Simulation summary

Calculations on Mg₃CuAl₃Ge₂ (space group P6̄2m, no. 189) with r²SCAN yield an electronic density of states near the Fermi level (within about 0.4 eV) of 0.241 states/eV per atom. With LDA, we obtain for a neutral native Zr interstitial (Zrᵢ) in ZrBi (space group P2₁3, no. 198) (supercell of 32 atoms) an electronic density of states near the Fermi level (within about 0.4 eV) of 0.570 states/eV per atom. Calculations on a Be substitutional on Si (Be_{Si}) in Co₂AlSi₂ (space group P3̄m1, no. 164) (with 8.33% beryllium) with vdW-DF3-opt2 yield an electronic density of states near the Fermi level (within about 0.4 eV) of 0.433 states/eV per atom. Calculations on V₁₀CuAu (space group C2/m, no. 12) with HSE06 yield an electronic density of states near the Fermi level (within about 0.4 eV) of 0.662 states/eV per atom and an E_mix (ref. V₅Au and V₅Cu, both Cmmm) of -6.416 meV/atom. With AM05, we obtain for a Pt substitutional on Mo (Pt_{Mo}) in rhombohedral MoB₂ (sublattice concentration 1/8) an electronic density of states near the Fermi level (within about 0.4 eV) of 0.370 states/eV per atom. With r²SCAN+SOC, we obtain for a neutral missing Hf atom (V_{Hf}) (5-fold site) in Hf₅Pt₃ (space group P6₃/mcm, no. 193) (supercell of 32 atoms) an electronic density of states near the Fermi level (within about 0.4 eV) of 0.804 states/eV per atom. Calculations on Ta₅NbN₃ (space group R3, no. 146) with HSE03 yield an electronic density of states near the Fermi level (within about 0.4 eV) of 0.363 states/eV per atom. With HISS, we obtain for V₂CS₂ (space group R3̄m, no. 166) an electronic density of states near the Fermi level (within about 0.4 eV) of 0.258 states/eV per atom. With OFR2, we obtain for a neutral Pd vacancy (site 4 of 5) in CrPd14Te (space group P4/mmm) (32-atom cell) an electronic density of states near the Fermi level (within about 0.4 eV) of 1.231 states/eV per atom, a spin polarisation in the vicinity of the Fermi level of 17.93 % and a maximum local spin moment of 3.284 Bohr magnetons. With v2-sregTM, we obtain for Sr2Ga3 (space group Cmcm) an electronic density of states near the Fermi level (within about 0.4 eV) of 0.583 states/eV per atom. Calculations on a neutral Mo vacancy (next to 2 Mo, 2 Nb and 4 Ti) in Ti2NbMo5 (space group I4/mmm) (32-atom cell) with GGA-PBEsol yield an electronic density of states near the Fermi level (within about 0.4 eV) of 1.005 states/eV per atom. Calculations on As substituting for Si (site 3 of 3) in Ge5Si3C6 (space group Cm) (1 in 9) with r²SCAN+SOC yield an electronic density of states near the Fermi level (within about 0.4 eV) of 0.141 states/eV per atom. With vdW-DF3-opt1, we obtain for Ba₅Sr₅Mg₂ (space group C2/m, no. 12) an electronic density of states near the Fermi level (within about 0.4 eV) of 1.462 states/eV per atom. With GGA-PBEsol, we obtain for a N substitutional on O (N_{O}) (site 1 of 9) in TiO (space group Pm, no. 6) (sublattice concentration 1/18) an electronic density of states near the Fermi level (within about 0.4 eV) of 0.193 states/eV per atom. Calculations on a neutral In-on-Cu antisite (In_{Cu}) (site 2 of 2) in Cu₆Zn₆In (space group C2/m, no. 12) (supercell of 26 atoms) with LDA yield an electronic density of states near the Fermi level (within about 0.4 eV) of 0.218 states/eV per atom. With r²SCAN+SOC, we obtain for Y5ZrSb6 (space group C2/m) an electronic density of states near the Fermi level (within about 0.4 eV) of 0.277 states/eV per atom.